Q: What does MS-PBEl give for BaSrTiRuO6 in F-43m, #216 (+4.5% uniaxial strain along [111])?
A: The magnetization M is 0.2 μ_B/atom.

Q: What does PBEsol give for PtPdCo3 in Imm2, #44?
A: The magnetization M is 1.2 μ_B/atom.

Task: estimate the LDA result for W4Fe5Ge in P4/mmm, #123.
Answer: magnetization M 0.7 μ_B/atom

Q: What does rev-vdW-DF2 give for NbVBr6 in P-31m, #162 (on the lattice of NbVI6)?
A: The magnetization M is 0.4 μ_B/atom.

Q: What does PBEsol+SOC give for FeAl5 in P-62m, #189?
A: The magnetization M is 0.0 μ_B/atom.

Task: estimate the LDA result for MnHg3Se4 in P-43m, #215.
Answer: magnetization M 0.6 μ_B/atom

Q: What does r²SCAN+D3(BJ) give for WV2S2Se4 in P3m1, #156 (+3% shear strain between [11-20] and [1-100])?
A: The magnetization M is 0.2 μ_B/atom.

Q: What does r2SCAN give for TiCr2AlC2 in P63/mmc (+2% uniaxial strain along [0001])?
A: The magnetization M is 0.4 μ_B/atom.